Computed values

- gaseous AlCl(NH2)2, name: diamidochloroaluminium: ωB97X-D3(BJ) zero-point energy correction 1.447 eV, minimum harmonic frequency ω_min 170 cm-1, harmonic wavenumber of the highest-frequency mode 3710 cm-1
- gaseous Ta(NtBu)F3⁻, doublet, anion of: (tert-butylimido)trifluorotantalum: ωB97X-D3(BJ) zero-point energy correction 3.582 eV
- gaseous NiH⁻, triplet, anion of: nickel monohydride: ωB97X-D3(BJ) (remark: a ground state's spin is unsure) zero-point energy correction 0.092 eV, harmonic vibrational frequency 1492 cm-1
- gaseous Pt(acac)⁺, singlet, cation of: (acetylacetonato)platinum: ωB97X-D3(BJ) zero-point energy correction 3.103 eV